DFT results

Formula & Space group & Method & Volume [Å³/atom] \\
\hline
CsMoN2 & Fd-3m & r2SCAN meta-GGA & 20.5 \\